DFT results

diffusion of the interstitial H along the Σ5 (310)[001] symmetric tilt grain boundary in diamond-cubic Si, charge 0 by DFT (PBEsol) (remark: not checked against measurements) => migration barrier Em, [001] direction 0.57 eV, migration barrier Em, [1-30] direction 0.57 eV, lowest-direction migration energy relative to bulk 0.34 eV, migration barrier in the easiest direction minus the bulk's, plus the segregation energy -0.07 eV
amorphous indium gallium zinc oxide with an atomic ratio of In:Ga:Zn = 1:1:2, O atom (bonded to 1 In, 1 Ga and 1 Zn at 1.82 to 2.25 Å), quenched structure 5, no defects by r2SCAN meta-GGA (remark: such values missed their lab check; a learned potential made the glass) => electric quadrupole coupling constant C_Q of the O-17 nucleus 5.56 MHz, asymmetry parameter η of the electric field gradient tensor 0.35
gas-phase dissociative electron attachment e⁻ + Si(NH2)(OMe)3 → Si(OMe)3⁻ + NH2 by r2SCAN-D4//ωB97X-D3(BJ) (remark: not checked against measurements) => thermochemical threshold at 0 K 3.39 eV
the gas-phase dissociation SiFClBr⁺ → SiFCl + Br⁺ by ωB97M-V//ωB97X-D3(BJ) (remark: not checked against measurements) => energy of dissociation at 0 K 5.60 eV